DFT results

r2SCAN gives HfIr (P4/mmm) a K_0 of 224 GPa.
AK13 predicts that C5H3I2N (Fmm2) (remark: doubtful) has an average electron effective mass of 8.63 m_0.